Simulation summary

At the r2SCAN shifted to the HSE06 gap level, Ag₂ThF₆ in Immm, No. 71 shows a refractive index na at 589 nm of 1.61, a RI at 589 nm (along b) of 1.62 and an index of refraction along c at a wavelength of 589 nm of 1.63.

At the r2SCAN+U shifted to the HSE06 gap level, CoVO3 in P-1 shows a n (λ = 589 nm, E at 30° to c) of 2.38, a refractive index for 589 nm light polarised at an angle of 32° to the b-axis of 2.41 and a refractive index at 589 nm in a direction 27° from the a axis of 2.71.

According to r2SCAN shifted to the HSE06 gap, Sr₂CaTeO₆ in R3̄, No. 148 has an ordinary-ray index of refraction at a wavelength of 589 nm of 1.85 and an index of refraction along c at a wavelength of 589 nm of 1.83.

At the r2SCAN shifted to the HSE06 gap level, CmMnPO in P4/nmm, No. 129 shows an ordinary-ray index of refraction at a wavelength of 589 nm of 3.79 and an index of refraction along c at a wavelength of 589 nm of 3.23.

According to r2SCAN shifted to the HSE06 gap, Sr₃Mn₂N₄ in Pnna, No. 52 has a refractive index na at 589 nm of 2.98, a RI at 589 nm (along b) of 3.14 and an index of refraction along c at a wavelength of 589 nm of 2.56.

According to r2SCAN+rVV10 shifted to the HSE06 gap, Ba2ScAlS5 in Cmc21 has a refractive index na at 589 nm of 2.40, a RI at 589 nm (along b) of 2.36 and an index of refraction along c at a wavelength of 589 nm of 2.34.

At the r2SCAN shifted to the HSE06 gap level, CaAl₂Se₂S₂ in Cccm, No. 66 shows a refractive index na at 589 nm of 2.37, a RI at 589 nm (along b) of 2.24 and an index of refraction along c at a wavelength of 589 nm of 2.31.

At the r2SCAN+rVV10 shifted to the HSE06 gap level, K₃Sm₂YSe₆ in C2/m, No. 12 shows a refractive index along c* at a wavelength of 589 nm of 2.31, a RI at 589 nm (along b) of 2.49 and a refractive index na at 589 nm of 2.49.

At the r2SCAN shifted to the HSE06 gap level, B6As in R-3m shows an ordinary-ray index of refraction at a wavelength of 589 nm of 2.75 and an index of refraction along c at a wavelength of 589 nm of 2.85.

According to r2SCAN+rVV10 shifted to the HSE06 gap, LiBaScTe3 in Cmcm has a refractive index na at 589 nm of 3.40, a RI at 589 nm (along b) of 3.15 and an index of refraction along c at a wavelength of 589 nm of 3.44.

According to r2SCAN+rVV10 shifted to the HSE06 gap, C₁₄H₁₈N₂O₅ in P1̄, No. 2 has a n (λ = 589 nm, E at 54° to c) of 1.68, a refractive index for 589 nm light polarised at an angle of 19° to the b-axis of 1.72 and a n (λ = 589 nm, E at 37° to c) of 1.91.

According to r2SCAN+rVV10 shifted to the HSE06 gap, Li₂CeCl₆ in P3̄1c, No. 163 has an ordinary-ray index of refraction at a wavelength of 589 nm of 1.96 and an index of refraction along c at a wavelength of 589 nm of 1.87.